[HSE06 on r2SCAN geometries] amorphous In-Ga oxide (In:Ga = 1:2), In atom (bonded to 5 O at 2.05 to 2.31 Å), defect-free, quenched sample 8 (remark: such values missed their lab check, which had only other elements; a learned potential made the glass; the sign means little, as η is near 1): C_Q (e²qQ/h) of ¹¹⁵In = 124 MHz
[r²SCAN] a-In-Zn-O (cation ratio In:Zn = 5:1), In atom (bonded to 6 O at 2.11 to 2.40 Å), undefected host, quenched structure no. 5 (remark: such values missed their lab check, which had only other elements; a learned potential made the glass): C_Q (e²qQ/h) of ¹¹⁵In = 218 MHz, ηQ = 0.60
[HSE06 on r2SCAN geometries] a-InGaZnO (In:Ga:Zn = 3:2:1), In atom (bonded to 6 O; 3.94 Å from the defect) at interstitial H (charge -1; as a hydroxyl; nearest metals Ga at 2.3 Å, Ga at 2.5 Å, In at 2.6 Å, In at 3.1 Å and In at 3.2 Å) (remark: such values missed their lab check, which had only other elements; a learned potential made the glass; metals trap two of the electrons, and in HSE06 such forms are almost never as stable as charge +1; includes a lasting rearrangement of the glass): C_Q (e²qQ/h) of ¹¹⁵In = -194 MHz
[LAK on r2SCAN geometries] amorphous In-Ga-Zn oxide (In:Ga:Zn = 2:1:3), In atom (with a share of the trapped electrons; neighbours O at 2.16, 2.20, 2.25 and 2.29 Å; nearest metal Ga at 2.70 Å; 5.56 Å from the defect) at an O vacancy holding one H (charge -1; as H on metal; the missing O was bonded to 2 In, 1 Ga and 1 Zn; nearest metals In at 2.0 Å, In at 2.2 Å, Zn at 2.5 Å, Ga at 3.0 Å and Zn at 3.1 Å) (remark: such values missed their lab check, which had only other elements; a learned potential made the glass; metals trap two of the electrons, and in HSE06 such forms are almost never as stable as charge +1; the sign means little, as η is near 1): C_Q (e²qQ/h) of ¹¹⁵In = -243 MHz, ηQ = 0.99
[r²SCAN] a-InGaZnO (In:Ga:Zn = 2:1:1), In atom (bonded to 5 O; 3.21 Å from the defect) at an O vacancy holding one H (charge -1; as H on metal; the missing O was bonded to 1 In, 2 Ga and 1 Zn; nearest metals Ga at 1.6 Å, Ga at 1.6 Å, Zn at 2.1 Å, In at 2.1 Å and In at 3.7 Å) (remark: such values missed their lab check, which had only other elements; a learned potential made the glass; it may ionize in a larger cell; metals trap two of the electrons, and in HSE06 such forms are almost never as stable as charge +1): C_Q (e²qQ/h) of ¹¹⁵In = -132 MHz, ηQ = 0.75
[HSE06 on r2SCAN geometries] a-In2O3, In atom (bonded to 6 O; 2.86 Å from the defect) at an O vacancy holding two H (charge +2; as one H on metal and a hydroxyl; the missing O was bonded to 3 In; nearest metals In at 2.2 Å, In at 2.3 Å, In at 2.4 Å, In at 3.2 Å and In at 3.2 Å) (remark: such values missed their lab check, which had only other elements; a learned potential made the glass): C_Q (e²qQ/h) of ¹¹⁵In = 209 MHz
[LAK on r2SCAN geometries] amorphous In-Ga oxide (In:Ga = 2:1), In atom (bonded to 6 O; 3.90 Å from the defect) at an O vacancy (charge +2; the missing O was bonded to 3 Ga; nearest metals Ga at 2.2 Å, Ga at 2.5 Å, Ga at 2.6 Å, Ga at 2.8 Å and Ga at 3.1 Å) (remark: such values missed their lab check, which had only other elements; a learned potential made the glass; the structure isn't a minimum in HSE06; the sign means little, as η is near 1): C_Q (e²qQ/h) of ¹¹⁵In = -183 MHz
[LAK on r2SCAN geometries] amorphous In-Zn oxide (In:Zn = 1:3), In atom (bonded to 6 O; 3.69 Å from the defect) at interstitial H (charge -1; as H on metal; nearest metals Zn at 1.6 Å, Zn at 1.7 Å, Zn at 2.0 Å, Zn at 2.6 Å and Zn at 3.4 Å) (remark: such values missed their lab check, which had only other elements; a learned potential made the glass; usually not the lowest form at this charge): C_Q (e²qQ/h) of ¹¹⁵In = -226 MHz
[HSE06 on r2SCAN geometries] a-InGaZnO (In:Ga:Zn = 2:3:1), In atom (bonded to 5 O at 2.02 to 2.20 Å), undefected host, quenched structure no. 4 (remark: such values missed their lab check, which had only other elements; a learned potential made the glass; the sign means little, as η is near 1): C_Q (e²qQ/h) of ¹¹⁵In = -189 MHz
[r²SCAN] a-InGaZnO (In:Ga:Zn = 2:1:2), In atom (with a share of the trapped electrons; neighbours O at 2.05, 2.21 and 2.22 Å; nearest metal Zn at 2.71 Å; 3.73 Å from the defect) at interstitial H (charge -1; as a hydroxyl; nearest metals In at 2.7 Å, Zn at 2.7 Å, Zn at 2.7 Å, Ga at 2.9 Å and Zn at 3.0 Å) (remark: such values missed their lab check, which had only other elements; a learned potential made the glass; metals trap two of the electrons, and in HSE06 such forms are almost never as stable as charge +1; includes a lasting rearrangement of the glass): C_Q (e²qQ/h) of ¹¹⁵In = -419 MHz, ηQ = 0.39
[LAK on r2SCAN geometries] amorphous In-Zn oxide (In:Zn = 1:2), In atom (bonded to 4 O; 3.87 Å from the defect) at an O vacancy with one H 2.4 Å away (charge -1; as H on metal; the missing O was bonded to 2 In and 2 Zn; the metals nearest to the vacant site are In at 1.8 Å, Zn at 2.2 Å, In at 2.4 Å, Zn at 2.4 Å and Zn at 3.5 Å) (remark: such values missed their lab check, which had only other elements; a learned potential made the glass; it may ionize in a larger cell; metals trap two of the electrons, and in HSE06 such forms are almost never as stable as charge +1): C_Q (e²qQ/h) of ¹¹⁵In = 235 MHz
[HSE06 on r2SCAN geometries] amorphous InGaZnO4 (cooled at 3 K/ps), In atom (with a share of the trapped electrons; neighbours O at 2.07, 2.12 and 2.13 Å; nearest metal In at 2.86 Å; 1.89 Å from the defect) at an O vacancy (charge 0; the missing O was bonded to 2 In and 2 Zn; nearest metals In at 1.9 Å, In at 1.9 Å, Zn at 2.2 Å, Zn at 2.3 Å and Ga at 3.4 Å) (remark: such values missed their lab check, which had only other elements; a learned potential made the glass): C_Q (e²qQ/h) of ¹¹⁵In = 247 MHz, ηQ = 0.86
[HSE06 on r2SCAN geometries] amorphous In-Ga-Zn oxide (In:Ga:Zn = 4:1:1), In atom (bonded to 6 O; 3.79 Å from the defect) at interstitial H (charge -1; as H on metal; nearest metals Zn at 1.7 Å, In at 1.8 Å, Ga at 2.8 Å, In at 3.3 Å and In at 3.4 Å) (remark: such values missed their lab check, which had only other elements; a learned potential made the glass; usually not the lowest form at this charge; the sign means little, as η is near 1): C_Q (e²qQ/h) of ¹¹⁵In = -154 MHz
[HSE06 on r2SCAN geometries] a-InGaZnO (In:Ga:Zn = 5:1:6), In atom (bonded to 5 O at 2.06 to 2.28 Å), undefected host, quenched structure no. 5 (remark: such values missed their lab check, which had only other elements; a learned potential made the glass): C_Q (e²qQ/h) of ¹¹⁵In = 202 MHz
[r²SCAN] a-InGaZnO (In:Ga:Zn = 3:1:1), In atom (bonded to 4 O; to 5 O without the defect; 2.37 Å from the defect) at an O vacancy (charge +2; the missing O was bonded to 2 In and 2 Zn; nearest metals Zn at 2.1 Å, In at 2.2 Å, In at 2.4 Å, Zn at 3.1 Å and In at 3.8 Å) (remark: such values missed their lab check, which had only other elements; a learned potential made the glass): C_Q (e²qQ/h) of ¹¹⁵In = -314 MHz, ηQ = 0.55
[r²SCAN] a-In-Ga-O (cation ratio In:Ga = 3:1), In atom (bonded to 5 O; to 4 O without the defect; 3.83 Å from the defect) at an O vacancy holding one H (charge +1; as H on metal; the missing O was bonded to 2 In and 2 Ga; nearest metals Ga at 1.9 Å, In at 2.3 Å, Ga at 2.4 Å, In at 2.5 Å and Ga at 3.4 Å) (remark: such values missed their lab check, which had only other elements; a learned potential made the glass; the structure isn't a minimum in HSE06; includes a lasting rearrangement of the glass): C_Q (e²qQ/h) of ¹¹⁵In = -163 MHz, ηQ = 0.31
[LAK on r2SCAN geometries] amorphous In-Ga-Zn oxide (In:Ga:Zn = 3:1:2), In atom (with a share of the trapped electrons; neighbours O at 2.16, 2.30, 2.44, 2.47 and 2.56 Å; nearest metal Zn at 2.69 Å; 1.86 Å from the defect) at an O vacancy holding one H (charge -1; as H on metal; the missing O was bonded to 1 In and 2 Zn; nearest metals Zn at 1.8 Å, In at 1.9 Å, Zn at 1.9 Å, In at 3.1 Å and Ga at 3.5 Å) (remark: such values missed their lab check, which had only other elements; a learned potential made the glass; it may ionize in a larger cell; metals trap two of the electrons, and in HSE06 such forms are almost never as stable as charge +1): C_Q (e²qQ/h) of ¹¹⁵In = -431 MHz, ηQ = 0.21
[LAK on r2SCAN geometries] amorphous In-Ga oxide (In:Ga = 1:1), In atom (bonded to 5 O; 3.83 Å from the defect) at an O vacancy holding one H (charge -1; as H on metal; the missing O was bonded to 4 In; nearest metals In at 2.0 Å, In at 2.1 Å, In at 2.3 Å, In at 2.4 Å and In at 3.8 Å) (remark: such values missed their lab check, which had only other elements; a learned potential made the glass; it may ionize in a larger cell; metals trap two of the electrons, and in HSE06 such forms are almost never as stable as charge +1): C_Q (e²qQ/h) of ¹¹⁵In = -160 MHz
[r²SCAN] a-InGaZnO (In:Ga:Zn = 10:1:1), In atom (bonded to 6 O; 2.35 Å from the defect) at an O vacancy (charge +2; the missing O was bonded to 3 In and 1 Ga; nearest metals Ga at 2.0 Å, In at 2.3 Å, In at 2.4 Å, In at 2.9 Å and In at 3.5 Å) (remark: such values missed their lab check, which had only other elements; a learned potential made the glass; includes a lasting rearrangement of the glass; the sign means little, as η is near 1): C_Q (e²qQ/h) of ¹¹⁵In = -249 MHz, ηQ = 0.93
[HSE06 on r2SCAN geometries] a-In-Zn-O (cation ratio In:Zn = 2:1), In atom (bonded to 5 O; to 6 O without the defect; 2.99 Å from the defect) at an O vacancy (charge +2; the missing O was bonded to 2 In and 1 Zn; nearest metals In at 2.1 Å, Zn at 2.4 Å, In at 3.0 Å, Zn at 3.0 Å and In at 3.2 Å) (remark: such values missed their lab check, which had only other elements; a learned potential made the glass; includes a lasting rearrangement of the glass): C_Q (e²qQ/h) of ¹¹⁵In = -178 MHz
[LAK on r2SCAN geometries] a-InGaZnO (In:Ga:Zn = 1:4:1), In atom (bonded to 5 O; 3.37 Å from the defect) at interstitial H (charge -1; as H on metal; nearest metals Ga at 1.6 Å, Zn at 2.7 Å, Ga at 3.1 Å, Ga at 3.2 Å and Zn at 3.3 Å) (remark: such values missed their lab check, which had only other elements; a learned potential made the glass; usually not the lowest form at this charge): C_Q (e²qQ/h) of ¹¹⁵In = 232 MHz
[HSE06 on r2SCAN geometries] a-In-Ga-O (cation ratio In:Ga = 1:5), In atom (bonded to 5 O and 1 H; to 6 O without the defect; 1.93 Å from the defect) at an O vacancy holding two H (charge 0; as two H on metals; the missing O was bonded to 1 In and 2 Ga; nearest metals Ga at 1.6 Å, Ga at 2.1 Å, In at 2.4 Å, Ga at 3.2 Å and Ga at 3.6 Å) (remark: such values missed their lab check, which had only other elements; a learned potential made the glass; the sign means little, as η is near 1): C_Q (e²qQ/h) of ¹¹⁵In = -211 MHz
[r²SCAN] a-InGaZnO (In:Ga:Zn = 5:1:3), In atom (bonded to 5 O; 3.43 Å from the defect) at an O vacancy holding two H (charge 0; as two H on metals; the missing O was bonded to 2 In and 2 Zn; nearest metals In at 2.1 Å, Zn at 2.3 Å, In at 2.4 Å, Zn at 2.6 Å and Zn at 3.7 Å) (remark: such values missed their lab check, which had only other elements; a learned potential made the glass; the sign means little, as η is near 1): C_Q (e²qQ/h) of ¹¹⁵In = -180 MHz, ηQ = 0.99